First-principles data

HSE06 predicts that cubic V₇Cu [Im-3m, No. 229] has a theoretical band gap of 0.00 eV.
MS2 predicts that YZn4Ag [F-43m] has a density of states within about 0.2 eV of the Fermi level of 0.510 states/eV per atom.
LDA predicts that triclinic GaPTe₃Se [P1, No. 1] has a theoretical band gap of 0.39 eV.
PBEsol gives Sn2GePb5 [Pm] a volume of 37.2 Å³/atom.